Simulation summary

Task: estimate the AM05 result for the point defect v_S^{0} (next to 2 Sr and 3 Y) in monoclinic SrYCuS3 in P2_1/m (36 atoms per supercell) (remark: doubtful).
Answer: net spin moment of the cell 0.332 μB and largest spin moment on one atom 0.073 μB

Q: What does HSE06 give for the point defect v_La^{0} in tetragonal La2RuPt3P4 in P-4m2 (30 atoms per supercell)?
A: The density of states within about 0.4 eV of the Fermi level is 0.363 states/eV per atom.

Q: What does MACE-MPA-0 (machine-learned potential) give for the point defect v_Sn^{0} in trigonal SrSn2Se3 in P-3m1 (24-atom host supercell, chemical potentials taken from the elemental phases)?
A: The defect formation energy is 1.00 eV.

Task: estimate the PBEsol result for MgSn5 in P-62m (remark: doubtful).
Answer: density of states within about 0.4 eV of the Fermi level 0.501 states/eV per atom